Calculated properties

We ran r2SCAN+rVV10 on trimethylsilane on bare tantalum (110) (coverage 0.81 per nm², intact) (remark: at best metastable, as a reacted form is lower in r2SCAN+rVV10) and found that its deformation energy of the surface is 0.05 eV, its deformation energy of the adsorbate is 0.10 eV, its interaction energy of the deformed adsorbate and surface is -1.00 eV and its nonlocal dispersion term of the adsorption energy is -0.36 eV.

We ran r2SCAN+rVV10 on Zr(NEtMe)4 adsorbed on Ge(100)-(2×1), with one Cl on each dimer atom (coverage 0.39 per nm², intact) (remark: the gap nearly closes, so it's sensitive to the cell and method; at best metastable, as a reacted form is lower in r2SCAN+rVV10) and found that its deformation energy of the surface is 0.04 eV, its deformation energy of the adsorbate is 0.10 eV, its interaction energy of the deformed adsorbate and surface is -0.86 eV and its nonlocal dispersion term of the adsorption energy is -0.55 eV.

We ran r2SCAN+rVV10 on EtSH adsorbed on diamond(111), with one H on each top C atom (coverage 1.14 per nm², intact) and found that its deformation energy of the surface is 0.00 eV, its deformation energy of the adsorbate is 0.00 eV, its interaction energy of the deformed adsorbate and surface is -0.31 eV and its nonlocal dispersion term of the adsorption energy is -0.23 eV.

We ran r2SCAN+rVV10 on ClF3 on hydroxyl-covered β-Ga2O3(010), terminal OH density 5.8 nm⁻², bridging OH density 5.8 nm⁻² (coverage 0.73 per nm², intact) (remark: partly dissociated, with a bond stretched by over 18%; at best metastable, as a reacted form is lower in r2SCAN+rVV10) and found that its deformation energy of the surface is 0.83 eV, its deformation energy of the adsorbate is 1.08 eV, its interaction energy of the deformed adsorbate and surface is -3.18 eV, its nonlocal dispersion term of the adsorption energy is -0.26 eV, its zero-point energy change on adsorption is 0.03 eV and its highest harmonic wavenumber of the adsorbate is 661 cm-1.